First-principles data

clean TiN(100) surface, tetrakis(dimethylamido)hafnium adsorbed on a full inhibitor layer of trimethoxy(propyl)silane (bound by Si(nPr)(OMe)3 → SiC5H13O2* + CH3O*; 1.7 per nm²), less one molecule per cell,, lateral cell area: 1.78 nm² / rev-vdW-DF2//r2SCAN+rVV10 (remark: not checked against measurements; its electronic state is in doubt) / adsorption energy of the intact molecule, negative when bound: -0.90 eV